{"formula": "ordered Cs2PbCl2I1.5Br0.5", "sg": "Amm2, orthorhombic", "xc": "DFT-LDA", "remark": "doubtful: it includes the strain energy of another functional's geometry", "enthalpy of mixing ΔH_mix from the I4/mmm end members Cs2PbCl2Br2 and Cs2PbCl2I2 [meV atom⁻¹]": 1.887}
{"formula": "ordered Cs2PbCl2I0.5Br1.5", "sg": "Amm2, orthorhombic", "xc": "LAK", "remark": "doubtful: it includes the strain energy of another functional's geometry", "enthalpy of mixing ΔH_mix from the I4/mmm end members Cs2PbCl2Br2 and Cs2PbCl2I2 [meV atom⁻¹]": 2.425}